First-principles data

With r2SCAN+D3(BJ)-ATM, we obtain for a neutral Ag-on-Au antisite in AuAgS4 (P2/c) (24-atom cell, from the pure elements) an E_form of 0.4 eV.